When Ge2InScTe5 (P3m1) is calculated with rev-vdW-DF2, the density of states within about 0.2 eV of the Fermi energy is 0.174 states/eV per atom.
We ran r2SCAN meta-GGA on C2In12NP3 (P1) (+2.4% biaxial strain in the (001) plane) and found that its maximum distance from N to its first-shell neighbors is 2.473 Å and its strain component in the direction normal to (001) is -2.192 %.
When C4Cl3CoO4Si (R3) (+1.5% uniaxial strain along [11-20], other dimensions held) is calculated with HSE06+D3, the mean nearest-neighbour (NN) spacing is 1.469 Å, the shortest O–neighbor distance in the first coordination shell is 1.136 Å and the maximum distance from O to its first-shell neighbors is 1.142 Å.
We ran DFT (PBEsol) on GeO12Se4Ti (P-1) and found that its cell volume per atom is 14.9 A^3/atom.